Simulation summary

We ran r²SCAN on Cr8Co3NiS16 in #25 and found that its average volume of nickel atoms by Bader partitioning is 13.1 Å3, its average volume of cobalt atoms by Bader partitioning is 13.0 Å3, its average volume of chromium atoms by Bader partitioning is 9.5 Å3 and its average volume of sulfur atoms by Bader partitioning is 22.3 Å3.

We ran r²SCAN on NiAs2O in C2/m and found that its average volume of nickel atoms by Bader partitioning is 10.2 Å3, its average volume of arsenic atoms by Bader partitioning is 22.1 Å3 and its average volume of oxygen atoms by Bader partitioning is 12.7 Å3.